Simulation summary

At the r²SCAN level, BaIrF6 (barium hexafluoroiridate(IV)) (R-3m, no. 166) shows a DOS near EF (about ±0.2 eV) of 0.695 states/eV per atom and a spin polarization near the Fermi level of -99.97 %.

According to GGA-PBEsol, K4ICl7 (P1) has a polycrystalline shear modulus in the Voigt-Reuss-Hill approximation of 4.76 GPa, a Hill Young's modulus EH of 12.54 GPa, a highest zone-center phonon frequency of the computed cell of 352.7 cm-1, a formation energy referenced to the C2/m phases of KCl2 and KI2 of 47.98 meV per atom, a Poisson's ratio from the Hill-averaged bulk and shear moduli of 0.318 and a polycrystalline longitudinal sound velocity of 2.851 km s⁻¹.